Computed values

r²SCAN predicts that Bi$_2$Mn$_2$Sn in No. 72 has an E$_f$ of 0.1 eV atom⁻¹.
r²SCAN+rVV10 predicts that ordered Rb$_{0.7}$K$_{0.3}$Cl in No. 8 has an E$_f$ of -2.2 eV atom⁻¹.
r²SCAN gives double perovskite La$_2$LiO$_6$Ru an E$_f$ of -2.7 eV atom⁻¹.
r²SCAN gives YSbOSe2 in C2/m an E$_f$ of -1.8 eV atom⁻¹.
GGA-PBEsol predicts that As$_4$La$_3$ in No. 220 has an E$_f$ of -1.2 eV atom⁻¹.
r²SCAN predicts that orthorhombic zinc monoarsenide has an E$_f$ of -0.2 eV atom⁻¹.
r²SCAN gives Cs$_2$H$_6$InNa in No. 225 an E$_f$ of -0.2 eV atom⁻¹.
r²SCAN predicts that OsPSb in No. 14 has an E$_f$ of -0.3 eV atom⁻¹.
r²SCAN gives AgCdF5 in C2/c an E$_f$ of -1.7 eV atom⁻¹.
r²SCAN gives ClCuO$_4$Re in No. 59 an E$_f$ of -1.4 eV atom⁻¹.
r²SCAN predicts that RaYCuSe3 in Cmcm has an E$_f$ of -1.8 eV atom⁻¹.
GGA-PBE gives In$_3$Pd$_4$Tm in No. 123 an E$_f$ of -0.7 eV atom⁻¹.